Computed values

[the Boltzmann equation for a metal (r2SCAN, scaled by Ziman's formula, with PBEsol's spin-orbit correction)] Pd3AuSb6Te2 (space group R-3): ρph(77 K) from Ziman's resistivity formula = 9.15 μΩ cm